Crystal	Space group	Case	Method	Average electron effective mass [m_0]
Cd1 H6 Pt1	R-3	-	DFT (PBEsol)	0.35
ordered Cd0.25Zn0.75S0.5Te0.5	P-4m2	+1.6% equibiaxial strain in (001)	PBE+D3	0.10
ordered InGa0.5Al0.5Se3	Cm	-	PBE+D3(BJ)	0.26
ordered K0.5Cs0.5Cl0.5I0.5	P4/mmm	at 2 GPa	GLLB-SC	0.55